Computed values

Calculations on Fm-3m CdO(100) on Cmcm InI(010) with r2SCAN+rVV10 yield an interfacial work of separation of 0.63 J m⁻², a shortest interatomic distance across the interface of 2.60 Å and an interface dipole potential of -0.35 eV.

With r2SCAN+rVV10, we obtain for TaBO4(110) covered by WN(10-10) (remark: this method failed a lab check: work of separation) an interfacial work of separation of 0.39 J m⁻².